DFT results

Formula & Symmetry & Case & Functional & Result \\
\hline
Ag$_2$CdSiTe$_4$ & #82 & - & HSE06 & theoretical lowest direct bandgap 1.47 eV; theoretical energy gap including spin-orbit interaction 1.22 eV \\
SbB3O6 & C2 & - & r2SCAN & B$_0$ 57 GPa \\
ordered SrHf$_{0.875}$Ti$_{0.125}$N$_2$ & #12 & - & r2SCANh & formation energy per atom -1.6 eV/atom \\
PmIrSi$_2$ & #63 & (110) facet & r2SCAN & surface energy γ 1.6 J m⁻² \\
Tb(SeO$_3$)Cl & #62 & - & HSE06 & ion-clamped dielectric constant 2.99; lowest Γ-point optical vibrational wavenumber 41 cm^-1; maximum phonon frequency ω$_{max}$ at Γ (with NAC) 936 cm^-1 \\
CsAuSnSe$_3$ & #12 & - & HSEsol & formation energy per atom -0.7 eV/atom \\
PSe & #14 & (102) facet & r2SCAN+rVV10 & surface energy γ 0.1 J m⁻² \\
Sr$_3$NiZn$_2$ & #62 & - & r2SCAN & density ρ 4.19 g/cc; energy relative to competing phases 24 meV per atom; atomisation energy per atom 2.30 eV/atom; electronic density of states at the Fermi level N(E$_F$) 0.71 per eV per atom \\